We ran MACE-MPA-0+D3(BJ) (machine-learned potential) on Zn5C2Te in P-62m, No. 189 (remark: without LO-TO splitting) and found that its top zone-centre optical mode is 617 1/cm.